When SbO(PO4) (space group C2/c) is calculated with r²SCAN+rVV10, the ΔHf is -1.99 eV atom⁻¹.